Simulation summary

BiSbNb2O8 (space group I-4) by r2SCAN+D3(BJ)-ATM (remark: doubtful: the cell and its end members may not have kept one structure) => excess enthalpy over a mechanical mixture of I41/a BiNbO4 and I41/a SbNbO4 2.313 meV atom⁻¹